Relaxed structures from a DFT study of interstitial O near the interface of Al2SiO5 on GaN(0001)

They can include metastable forms and reference structures, such as a clean host or a free molecule. Learned potentials proposed many of the starting structures, and made any amorphous part.

A periodic cell (Al30Ga75H4N75O77Si15, charge +2), relaxed in r2SCAN:
276
Lattice="11.4785 0 0 -0.4415 11.47 0 0.5053 -0.5656 23.5528" pbc="T T T"
N 3.588 0.952 0.024
N 0.5 1.712 0.016
N 10.377 7.824 0.039
O 4.029 9.387 -0.001
N 1 10.153 0.021
N 9.486 10.958 0.033
N 2.685 3.964 0.063
N 8.134 5.497 0.057
N 6.585 8.337 0.151
N 7.456 9.22 0.218
Ga 8.482 0.713 0.48
Ga 5.365 1.569 0.503
Ga 7.609 3.684 0.548
Ga 3.672 7.509 0.539
Ga 10.7 3.02 0.627
Ga 4.47 4.48 0.571
Ga 1.428 5.3 0.62
Ga 9.909 6.006 0.616
Ga 5.722 10.088 0.623
Ga 2.73 10.648 0.64
Ga 0.165 -0.013 0.711
Ga 2.238 2.225 0.691
Ga 6.647 6.515 0.655
Ga 0.655 8.338 0.652
Ga 9.244 9.171 0.719
N 8.473 0.692 2.459
N 5.395 1.469 2.471
N 7.607 3.744 2.507
N 4.511 4.511 2.538
N 3.634 7.588 2.501
N 5.812 9.922 2.535
N 2.296 2.209 2.609
N 10.698 2.993 2.572
N 1.438 5.313 2.565
N 9.839 6.05 2.562
N 6.73 6.792 2.568
N 0.581 8.349 2.576
N 8.981 9.115 2.612
N 2.755 10.64 2.562
N -0.333 11.401 2.622
Ga 6.721 0.225 3.19
Ga 3.648 0.954 3.215
Ga 8.923 2.474 3.171
Ga 5.839 3.25 3.171
Ga 2.754 4.012 3.204
Ga 11.155 4.775 3.216
Ga 8.071 5.522 3.197
Ga 4.944 6.295 3.186
Ga 1.895 7.074 3.233
Ga 10.294 7.817 3.241
Ga 7.165 8.606 3.16
Ga 4.067 9.357 3.206
Ga 9.36 10.921 3.227
Ga 0.534 1.722 3.259
Ga 0.996 10.13 3.253
N 6.722 0.198 5.133
N 8.928 2.473 5.121
N 5.835 3.243 5.12
N 8.054 5.534 5.139
N 4.945 6.304 5.127
N 7.159 8.606 5.112
N 4.069 9.361 5.147
N 3.633 0.943 5.159
N 0.54 1.708 5.194
N 2.745 4.002 5.152
N 11.149 4.77 5.154
N 1.875 7.075 5.169
N 10.275 7.838 5.173
N 0.989 10.132 5.186
N 9.367 10.904 5.162
Ga 11.575 -0.077 5.836
Ga 8.486 0.703 5.799
Ga 5.393 1.469 5.79
Ga 2.311 2.223 5.82
Ga 10.688 2.989 5.793
Ga 7.601 3.744 5.77
Ga 4.512 4.521 5.778
Ga 1.435 5.284 5.801
Ga 9.824 6.046 5.784
Ga 6.713 6.815 5.76
Ga 3.643 7.578 5.81
Ga 0.56 8.352 5.836
Ga 8.925 9.11 5.785
Ga 5.836 9.876 5.785
Ga 2.754 10.633 5.833
N 8.491 0.696 7.741
N 5.379 1.467 7.731
N 10.692 2.986 7.739
N 7.597 3.739 7.718
N 4.5 4.521 7.723
N 1.434 5.288 7.744
N 9.828 6.048 7.721
N 6.701 6.808 7.707
N 3.64 7.572 7.746
N 8.927 9.103 7.733
N 5.828 9.874 7.735
N 11.567 -0.088 7.792
N 2.302 2.213 7.782
N 0.562 8.365 7.784
N 2.745 10.622 7.789
Ga 8.046 5.541 8.305
Ga 6.713 0.199 8.352
Ga 3.635 0.93 8.415
Ga 0.519 1.704 8.396
Ga 8.931 2.48 8.377
Ga 5.817 3.256 8.362
Ga 2.749 4.015 8.394
Ga 11.15 4.769 8.36
Ga 4.941 6.29 8.401
Ga 1.884 7.07 8.402
Ga 10.265 7.836 8.368
Ga 7.158 8.586 8.361
Ga 4.071 9.336 8.429
Ga 9.346 10.877 8.417
Ga 0.986 10.144 8.479
N 8.061 5.548 10.231
N 6.701 0.223 10.282
N 8.937 2.49 10.338
N 5.802 3.268 10.307
N 11.161 4.764 10.31
N 1.885 7.071 10.336
N 10.286 7.825 10.309
N 7.15 8.569 10.298
N 3.627 0.919 10.384
N 0.494 1.696 10.36
N 2.734 4.011 10.361
N 4.927 6.267 10.36
N 4.07 9.306 10.382
N 9.306 10.871 10.386
N 0.972 10.172 10.495
Ga 7.585 3.793 10.845
Ga 9.817 6.046 10.844
Ga 5.391 1.471 10.932
Ga 2.277 2.211 10.885
Ga 6.709 6.783 10.883
Ga 5.845 9.877 10.9
Ga 11.477 -0.062 11.046
Ga 8.436 0.711 10.962
Ga 10.689 3.011 10.967
Ga 4.492 4.512 11.041
Ga 1.43 5.31 10.955
Ga 0.56 8.329 10.958
Ga 8.904 9.042 11.013
Ga 3.633 7.534 11.118
Ga 2.81 10.594 11.112
H 9.062 8.844 12.524
O 6.123 10.225 12.622
O 2.216 2.084 12.748
O 7.553 3.811 12.695
O 9.774 5.681 12.692
O 6.817 6.405 12.672
O 8.332 1.035 12.849
O 5.44 1.798 12.801
O 0.855 8.179 12.786
O 11.069 0.355 12.914
O 11.088 3.161 12.874
O 4.144 4.156 12.913
O 1.193 5.466 12.858
O 3.553 7.111 12.905
O 3.308 10.418 12.885
Al 7.099 2.236 13.4
Al 11.14 4.843 13.449
Al 0.594 1.778 13.503
Al 8.167 5.413 13.481
Al 3.848 2.232 13.596
Al 2.147 6.668 13.802
Al 9.494 0.142 13.898
Si 6.44 10.03 14.148
Si 0.512 8.826 14.223
O 8.133 10.056 14.231
Al 6.32 7.025 14.279
Si 4.263 4.751 14.444
O 1.282 10.233 14.424
Si 2.834 10.794 14.361
O 3.438 0.888 14.644
O 8.098 6.991 14.625
O 5.92 8.619 14.716
O 10.48 8.832 14.671
O 8.757 4.449 14.843
O 5.549 5.574 14.851
Al 8.806 8.557 14.977
O 6.403 -0.28 15.134
O 7.123 2.383 15.078
O 4.062 3.243 15.138
O 2.943 5.516 15.106
O 1.184 7.571 15.117
O 0.748 1.752 15.185
O 11.211 5.265 15.231
O 9.743 0.718 15.481
O 3.492 10.268 15.837
Si 9.78 4.78 15.959
Al 0.098 6.782 16.428
Al 0.988 0.785 16.531
Al 5.508 -0.348 16.594
Si 6.644 2.442 16.559
Al 3.556 2.419 16.748
O 8.575 8.813 16.679
O 5.273 1.536 16.842
O 10.12 3.395 16.804
Al 9.495 1.608 16.875
Al 2.771 5.057 16.945
O 9.694 6.125 16.891
O 0.692 10.542 16.876
O 1.786 3.506 16.959
O 6.601 3.899 17.206
O 2.616 0.97 17.277
O 1.447 6.169 17.425
Al 2.591 10.639 17.377
O 7.793 1.624 17.492
O 11.149 8.096 17.53
Al 0.25 3.245 17.694
O 3.998 3.919 17.747
O 3.87 6.674 17.706
O 6.671 6.847 17.68
O 6.483 10.097 17.746
O 11.231 1.397 17.846
Si 8.066 9.672 17.909
Si 0.361 9.419 18.02
Al 8.407 6.751 18.065
O 2 9.07 18.223
O 4.152 10.831 18.187
O 9.3 -0.418 18.332
Al 2.358 7.327 18.448
Si 5.3 6.933 18.502
Al 5.555 4.107 18.577
O 8.264 8.409 19.046
O 11.292 4.134 19.116
Al 10.7 0.16 19.22
O 8.831 5.399 19.225
Al 5.401 10.184 19.199
O 11.229 10.222 19.244
Al 7.534 1.759 19.335
O 4.982 8.344 19.33
O 9.129 2.61 19.412
O 5.418 5.627 19.535
O 6.213 2.861 19.632
Si 9.741 4.15 19.638
O 6.969 0.131 19.9
O 2.129 6.987 20.082
Al 8.026 8.297 20.824
O 10.69 0.936 20.861
O 5.342 10.061 21.093
Al 4.647 8.433 21.25
O 1.786 -0.352 21.288
O 7.667 1.922 21.32
O 1.424 2.603 21.257
O 10.106 3.835 21.262
O 2.362 4.764 21.309
O 6.486 7.552 21.313
O 8.024 9.99 21.287
O 4.632 2.655 21.408
O 11.672 6.009 21.378
O 9.382 7.433 21.387
O 0.284 8.649 21.427
O 2.979 9.055 21.381
Al 9.444 2.157 21.508
Si 6.266 2.954 21.492
Al 0.457 4.259 21.542
O 6.788 4.487 21.478
Al 5.783 5.901 21.488
Si 2.535 6.375 21.501
O 4.16 6.723 21.499
Si 6.715 10.912 21.453
Al 0.849 1.016 21.709
Al 3.057 3.222 21.767
Si 10.901 7.329 21.832
Si 1.555 9.609 21.795
H 4.034 0.377 22.556
H 8.59 4.961 22.59
H 9.991 10.288 22.57
N 7.121 -0.257 23.221
N 2.375 6.546 23.341
N 9.487 1.919 23.401
N 6.335 2.726 23.397
N 11.711 4.188 23.485
N 5.428 5.65 23.477

A periodic cell (Al30Ga75H4N75O77Si15, charge +1, net moment 1 μB), relaxed in r2SCAN:
276
Lattice="11.4785 0 0 -0.4415 11.47 0 0.5053 -0.5656 23.5528" pbc="T T T"
N 3.555 0.919 0.039
N 0.973 10.094 0.019
N 0.436 1.658 0.073
N 2.662 3.976 0.066
N 8.043 5.564 0.096
N 10.252 7.867 0.104
N 7.185 8.623 0.087
N 9.345 10.873 0.098
O 1.892 7.022 0.412
Ga 8.425 0.729 0.526
Ga 5.347 1.508 0.519
Ga 10.655 3.023 0.63
Ga 7.531 3.741 0.563
Ga 4.474 4.524 0.609
Ga 9.847 6.005 0.622
Ga 5.79 9.854 0.583
Ga 2.78 10.553 0.613
Ga 2.22 2.189 0.694
Ga 1.386 5.216 0.743
Ga 6.678 6.833 0.662
Ga 3.708 7.556 0.677
Ga 0.555 8.335 0.727
Ga -0.357 11.364 0.73
Ga 8.88 9.099 0.774
N 8.45 0.69 2.495
N 5.374 1.451 2.49
N 7.575 3.744 2.522
N 5.817 9.89 2.543
N 2.276 2.192 2.614
N 10.667 2.989 2.576
N 4.485 4.504 2.57
N 9.816 6.038 2.573
N 6.709 6.811 2.606
N 3.642 7.574 2.627
N 0.533 8.343 2.646
N 2.733 10.613 2.566
N -0.362 11.376 2.64
N 1.402 5.255 2.661
N 8.92 9.102 2.672
Ga 6.695 0.193 3.186
Ga 3.623 0.924 3.208
Ga 0.507 1.706 3.248
Ga 8.891 2.471 3.179
Ga 5.814 3.231 3.179
Ga 2.741 3.979 3.245
Ga 8.034 5.526 3.197
Ga 4.947 6.278 3.231
Ga 1.873 7.056 3.242
Ga 7.126 8.6 3.232
Ga 4.066 9.36 3.233
Ga 9.333 10.903 3.246
Ga 11.111 4.758 3.257
Ga 10.249 7.816 3.266
Ga 0.984 10.122 3.273
N 6.71 0.182 5.142
N 8.915 2.464 5.131
N 5.825 3.231 5.13
N 8.039 5.525 5.148
N 3.62 0.93 5.161
N 0.526 1.697 5.191
N 2.739 3.982 5.185
N 11.125 4.756 5.187
N 4.943 6.284 5.171
N 1.861 7.061 5.19
N 10.253 7.826 5.2
N 7.141 8.596 5.176
N 4.062 9.36 5.177
N 0.98 10.127 5.208
N 9.355 10.892 5.183
Ga 11.562 -0.086 5.842
Ga 8.473 0.693 5.802
Ga 5.383 1.455 5.785
Ga 2.298 2.202 5.824
Ga 10.675 2.972 5.801
Ga 7.591 3.736 5.773
Ga 4.506 4.503 5.799
Ga 1.422 5.271 5.805
Ga 9.804 6.036 5.799
Ga 6.706 6.8 5.79
Ga 3.634 7.569 5.812
Ga 0.548 8.34 5.838
Ga 8.912 9.101 5.81
Ga 5.821 9.87 5.816
Ga 2.746 10.624 5.844
N 8.494 0.686 7.747
N 5.382 1.461 7.727
N 10.692 2.971 7.744
N 7.601 3.732 7.721
N 4.502 4.508 7.741
N 1.43 5.274 7.747
N 9.825 6.037 7.732
N 6.706 6.798 7.732
N 11.562 -0.095 7.8
N 2.3 2.199 7.784
N 3.643 7.567 7.754
N 0.565 8.358 7.786
N 8.926 9.093 7.757
N 5.822 9.866 7.763
N 2.748 10.617 7.798
Ga 6.715 0.195 8.348
Ga 8.047 5.53 8.319
Ga 3.643 0.925 8.412
Ga 0.52 1.694 8.4
Ga 8.932 2.472 8.379
Ga 5.826 3.244 8.364
Ga 2.746 4.001 8.389
Ga 11.146 4.756 8.358
Ga 4.943 6.284 8.402
Ga 1.888 7.057 8.389
Ga 10.271 7.823 8.366
Ga 7.154 8.579 8.376
Ga 4.065 9.328 8.447
Ga 9.346 10.864 8.429
Ga 0.99 10.141 8.471
N 8.072 5.543 10.241
N 6.72 0.219 10.268
N 8.95 2.486 10.337
N 5.825 3.261 10.306
N 11.162 4.748 10.304
N 1.902 7.052 10.318
N 10.312 7.807 10.299
N 7.148 8.566 10.314
N 3.654 0.923 10.372
N 0.51 1.69 10.362
N 2.739 4.003 10.353
N 4.942 6.263 10.354
N 4.067 9.302 10.408
N 9.315 10.847 10.406
N 0.99 10.177 10.476
Ga 9.831 6.036 10.849
Ga 5.423 1.462 10.929
Ga 2.298 2.202 10.875
Ga 7.603 3.791 10.861
Ga 1.428 5.298 10.934
Ga 6.72 6.775 10.893
Ga 0.586 8.327 10.921
Ga 5.85 9.881 10.903
Ga 11.495 -0.072 11.035
Ga 8.45 0.705 10.955
Ga 10.701 2.999 10.972
Ga 4.506 4.507 11.007
Ga 8.918 9.008 11.012
Ga 3.641 7.515 11.111
Ga 2.816 10.611 11.116
H 9.052 8.618 12.483
O 6.027 10.348 12.611
O 2.281 2.052 12.743
O 7.59 3.823 12.712
O 9.784 5.657 12.692
O 6.837 6.401 12.678
O 1.01 8.249 12.715
O 8.386 1.069 12.822
O 5.509 1.796 12.796
O 1.162 5.469 12.826
O 11.12 0.348 12.889
O 11.122 3.142 12.877
O 4.193 4.152 12.862
O 3.591 7.052 12.893
O 3.316 10.655 12.891
Al 7.163 2.245 13.413
Al 0.643 1.757 13.492
Al 3.919 2.24 13.541
Al 11.133 4.822 13.465
Al 8.19 5.432 13.506
Al 2.167 6.618 13.758
Al 9.547 0.164 13.858
O 8.191 10.07 13.985
Si 6.504 10.071 14.084
Si 0.616 8.85 14.157
Al 6.367 7.064 14.276
Si 4.323 4.763 14.389
Si 2.905 10.877 14.414
O 10.557 8.859 14.485
O 1.401 10.217 14.484
O 8.144 7.052 14.596
O 5.953 8.665 14.628
O 3.541 0.991 14.765
O 5.548 5.641 14.838
Al 8.887 8.624 14.831
O 8.716 4.531 14.925
O 2.894 5.346 15.006
O 1.229 7.55 15.022
O 0.845 1.682 15.145
O 7.26 2.369 15.087
O 4.259 3.238 15.053
O 6.583 -0.292 15.17
O 11.163 5.282 15.225
O 9.754 0.72 15.445
O 3.627 10.329 15.833
Si 9.747 4.832 16.053
Al 0.098 6.801 16.324
O 8.641 9.201 16.414
Al 3.932 2.202 16.513
Si 6.821 2.43 16.575
Al 5.277 11.003 16.647
Al 1.191 1.152 16.695
O 5.505 1.437 16.826
Al 2.525 4.718 16.757
O 0.825 10.816 16.924
Al 9.5 1.096 17.041
O 1.439 3.352 17.045
O 10.008 3.545 17.009
O 9.74 6.215 16.958
O 6.579 3.867 17.206
O 1.524 6.127 17.167
O 2.85 1.084 17.343
O 11.27 8.242 17.267
O 4.13 6.899 17.415
Al 2.713 10.738 17.37
O 3.906 3.804 17.543
O 7.88 1.617 17.583
O 6.806 6.83 17.795
Si 8.177 9.635 17.839
O 6.571 10.074 17.778
Al 11.471 3.261 17.916
Si 0.47 9.526 17.866
O 11.21 1.414 17.965
Al 2.555 7.376 17.955
O 2.097 9.105 18.02
O 9.399 -0.355 18.244
Al 8.501 6.775 18.25
O 4.269 10.806 18.202
Al 5.432 4.075 18.503
Si 5.364 6.97 18.476
O 8.556 8.454 18.869
Al 5.459 10.08 19.245
O 11.326 10.187 19.176
Al 10.771 0.088 19.294
O 8.836 5.385 19.335
Al 7.471 1.745 19.404
O 11.279 4.098 19.44
O 5.031 8.32 19.379
O 5.248 5.596 19.451
O 2.246 6.768 19.504
O 9.086 2.593 19.588
O 6.119 2.834 19.603
Si 9.648 4.131 19.81
O 7.064 0.065 19.953
O 10.649 0.874 20.924
Si 2.571 6.266 20.922
O 2.279 4.676 21.114
O 5.258 10.084 21.128
O 1.799 -0.353 21.324
O 1.369 2.533 21.32
O 11.59 6.097 21.329
O 2.794 8.897 21.255
O 7.562 1.931 21.363
O 4.553 2.588 21.413
O 9.999 3.852 21.43
O 9.306 7.326 21.377
O 6.294 7.489 21.396
O 11.465 8.882 21.442
O 7.956 9.861 21.358
Si 6.17 2.927 21.516
Al 0.404 4.138 21.451
O 6.647 4.468 21.469
O 3.996 6.633 21.538
Al 4.55 8.448 21.49
Si 6.688 10.833 21.506
Al 9.356 2.124 21.552
Al 5.651 5.87 21.552
Al 0.802 0.954 21.782
Al 2.999 3.191 21.779
Al 7.85 8.161 21.751
Si 1.457 9.578 21.79
N 1.23 6.791 21.907
Si 10.777 7.494 21.929
H 4.013 0.352 22.571
H 8.518 5.015 22.63
H 9.857 10.225 22.633
N 7.137 -0.329 23.282
N 9.424 1.933 23.439
N 6.267 2.708 23.425
N 11.7 4.219 23.454
N 5.456 5.721 23.548
N 4.568 8.725 23.482

A periodic cell (Al30Ga75H4N75O77Si15), relaxed in r2SCAN:
276
Lattice="11.4785 0 0 -0.4415 11.47 0 0.5053 -0.5656 23.5528" pbc="T T T"
N 2.647 3.991 0.018
N 10.25 7.842 0.035
N 4.059 9.348 0.011
N 0.957 10.079 0.024
N 3.527 0.926 0.066
N 0.406 1.65 0.08
N 8.025 5.57 0.112
N 7.145 8.656 0.082
N 9.329 10.871 0.09
N 1.876 7.067 0.208
Ga 8.391 0.711 0.553
Ga 5.319 1.499 0.573
Ga 2.189 2.225 0.644
Ga 10.613 2.996 0.624
Ga 7.51 3.741 0.558
Ga 4.443 4.554 0.569
Ga 9.836 6.013 0.608
Ga 5.801 9.919 0.632
Ga 1.35 5.218 0.661
Ga 6.682 6.863 0.669
Ga 3.718 7.57 0.693
Ga 0.499 8.345 0.745
Ga 8.889 9.077 0.706
Ga 2.727 10.581 0.651
Ga -0.37 11.359 0.705
N 8.436 0.688 2.525
N 5.349 1.458 2.538
N 7.557 3.744 2.527
N 2.253 2.211 2.594
N 10.644 2.987 2.583
N 4.47 4.517 2.552
N 1.389 5.288 2.607
N 9.797 6.045 2.576
N 6.7 6.821 2.618
N 3.62 7.58 2.635
N 8.91 9.099 2.636
N 5.804 9.897 2.587
N 2.709 10.624 2.599
N -0.378 11.374 2.633
N 0.511 8.343 2.662
Ga 6.679 0.204 3.212
Ga 3.589 0.945 3.216
Ga 0.491 1.707 3.23
Ga 8.875 2.473 3.186
Ga 5.792 3.246 3.18
Ga 2.719 3.998 3.209
Ga 11.102 4.765 3.226
Ga 8.023 5.526 3.193
Ga 4.936 6.283 3.223
Ga 7.125 8.607 3.232
Ga 4.047 9.369 3.243
Ga 9.322 10.894 3.234
Ga 1.852 7.062 3.255
Ga 10.223 7.816 3.263
Ga 0.958 10.126 3.28
N 8.9 2.466 5.143
N 5.81 3.238 5.138
N 6.696 0.188 5.166
N 3.6 0.936 5.174
N 0.513 1.696 5.187
N 2.724 3.989 5.167
N 11.119 4.758 5.171
N 8.03 5.523 5.152
N 4.931 6.286 5.168
N 1.848 7.061 5.199
N 10.239 7.826 5.205
N 7.136 8.597 5.182
N 4.046 9.361 5.19
N 0.962 10.125 5.219
N 9.344 10.887 5.182
Ga 11.547 -0.083 5.843
Ga 8.466 0.691 5.804
Ga 5.364 1.463 5.789
Ga 2.28 2.212 5.82
Ga 10.666 2.975 5.791
Ga 7.577 3.738 5.778
Ga 4.488 4.507 5.795
Ga 1.409 5.268 5.805
Ga 9.796 6.033 5.794
Ga 6.696 6.798 5.784
Ga 3.623 7.566 5.814
Ga 0.532 8.339 5.843
Ga 8.905 9.101 5.816
Ga 5.81 9.87 5.814
Ga 2.728 10.628 5.846
N 5.367 1.462 7.735
N 10.685 2.972 7.741
N 7.59 3.73 7.731
N 4.49 4.506 7.743
N 9.821 6.034 7.735
N 6.696 6.788 7.729
N 11.552 -0.098 7.808
N 8.489 0.682 7.754
N 2.288 2.201 7.788
N 1.423 5.267 7.751
N 3.636 7.556 7.755
N 0.558 8.352 7.795
N 8.922 9.088 7.765
N 5.814 9.863 7.762
N 2.734 10.614 7.803
Ga 6.704 0.195 8.341
Ga 8.043 5.53 8.322
Ga 3.627 0.923 8.416
Ga 0.51 1.694 8.403
Ga 8.927 2.47 8.377
Ga 5.813 3.245 8.371
Ga 2.74 3.998 8.401
Ga 11.141 4.751 8.365
Ga 4.938 6.276 8.412
Ga 1.881 7.049 8.395
Ga 10.267 7.818 8.378
Ga 7.145 8.569 8.365
Ga 4.054 9.32 8.433
Ga 9.338 10.859 8.438
Ga 0.977 10.134 8.48
N 8.077 5.545 10.247
N 6.705 0.217 10.261
N 8.948 2.481 10.335
N 5.818 3.259 10.317
N 11.164 4.741 10.314
N 1.903 7.038 10.325
N 10.314 7.806 10.317
N 7.14 8.55 10.294
N 3.636 0.91 10.382
N 0.501 1.685 10.365
N 2.741 3.994 10.37
N 4.945 6.248 10.368
N 4.058 9.285 10.383
N 9.309 10.837 10.421
N 0.98 10.163 10.493
Ga 8.436 0.699 10.944
Ga 5.403 1.456 10.929
Ga 2.286 2.195 10.892
Ga 7.604 3.791 10.852
Ga 9.836 6.031 10.864
Ga 6.719 6.769 10.913
Ga 0.594 8.311 10.943
Ga 5.84 9.865 10.863
Ga 11.491 -0.074 11.049
Ga 10.697 2.994 10.989
Ga 4.502 4.499 11.046
Ga 1.43 5.287 10.956
Ga 8.899 8.997 11.014
Ga 3.645 7.507 11.119
Ga 2.815 10.588 11.113
H 8.951 8.559 12.477
O 6.039 10.283 12.571
O 7.606 3.829 12.7
O 9.816 5.667 12.708
O 6.855 6.403 12.7
O 1.068 8.185 12.735
O 8.361 1.069 12.806
O 5.474 1.802 12.789
O 2.255 2.072 12.756
O 11.121 0.365 12.898
O 11.115 3.143 12.894
O 4.181 4.142 12.919
O 1.192 5.443 12.853
O 3.611 7.032 12.896
O 3.333 10.493 12.875
Al 7.133 2.248 13.373
Al 0.636 1.769 13.532
Al 11.155 4.818 13.5
Al 8.22 5.425 13.518
Al 3.89 2.237 13.591
Al 9.535 0.177 13.843
Al 2.172 6.638 13.766
O 8.181 10.09 13.976
Si 6.497 10.073 14.056
Si 0.614 8.821 14.154
Al 6.393 7.048 14.319
Si 4.307 4.764 14.443
O 10.543 8.883 14.351
Si 2.912 10.815 14.38
O 1.385 10.2 14.459
O 8.176 7.03 14.614
O 3.509 0.914 14.679
O 5.999 8.666 14.653
Al 8.9 8.625 14.784
O 8.817 4.504 14.905
O 5.577 5.605 14.856
O 7.168 2.471 15.029
O 6.511 -0.23 15.053
O 4.155 3.243 15.136
O 2.936 5.445 15.081
O 1.201 7.533 15.052
O 0.847 1.748 15.198
O 11.255 5.238 15.274
O 9.766 0.786 15.399
O 3.621 10.285 15.818
Si 9.832 4.76 16.061
Al 0.177 6.765 16.424
O 8.779 9.232 16.361
Si 6.788 2.476 16.527
Al 5.275 11.042 16.574
Al 1.185 0.994 16.653
Al 3.88 2.338 16.711
O 5.468 1.5 16.816
O 10.089 3.385 16.928
Al 2.695 4.923 16.907
O 0.869 10.715 16.913
Al 9.58 1.297 16.975
O 9.828 6.114 17.009
O 1.587 3.557 17.109
O 6.645 3.89 17.235
O 2.826 1.07 17.33
O 11.258 8.222 17.291
O 1.597 6.249 17.387
Al 2.746 10.705 17.375
O 7.886 1.644 17.456
O 4.146 6.759 17.485
O 6.895 6.856 17.537
O 6.615 10.142 17.581
O 4.014 3.884 17.703
Si 8.214 9.708 17.738
O 11.317 1.405 17.938
Al 11.598 3.256 17.9
Si 0.481 9.475 17.916
O 2.118 9.098 18.131
O 9.436 -0.278 18.151
Al 8.53 6.785 18.206
Al 2.684 7.412 18.216
O 4.312 10.834 18.153
Si 5.528 7.001 18.366
Al 5.582 4.126 18.589
O 8.504 8.501 18.787
Al 5.574 10.135 19.148
Al 7.431 1.673 19.224
O 5.243 8.393 19.163
O 11.286 10.165 19.175
Al 10.766 0.094 19.267
O 8.739 5.353 19.308
O 11.134 4.002 19.385
O 5.614 5.702 19.424
O 8.932 2.543 19.633
O 6.136 2.77 19.636
O 7.144 0.015 19.726
Si 9.552 4.097 19.819
O 2.707 6.91 19.835
O 10.614 0.86 20.899
O 1.878 4.638 21.028
Si 2.735 5.978 21.073
O 5.312 10.288 21.097
O 2.963 9.166 21.244
O 1.621 -0.456 21.331
O 1.409 2.474 21.317
O 11.238 5.927 21.256
O 4.518 2.417 21.431
O 9.862 3.743 21.433
O 4.086 5.146 21.382
O 9.21 7.545 21.361
O 0.254 8.535 21.366
O 7.909 10.014 21.392
Si 7.161 -0.351 21.476
O 7.441 1.526 21.458
Al 9.3 2.021 21.534
Al 11.69 4.229 21.502
O 6.741 4.307 21.492
Al 5.734 5.751 21.508
O 6.056 7.552 21.461
Si 6.107 2.801 21.55
Al 3.021 3.322 21.676
Al 4.604 8.769 21.668
Al 0.792 0.953 21.773
Si 10.733 7.318 21.797
Al 7.722 8.296 21.75
Si 1.497 9.507 21.783
O 2.376 6.935 22.357
H 4.018 0.374 22.596
H 8.509 4.996 22.645
H 9.815 10.249 22.622
N 7.107 -0.326 23.368
N 9.375 1.904 23.438
N 6.238 2.687 23.443
N 11.627 4.173 23.489
N 5.488 5.76 23.542
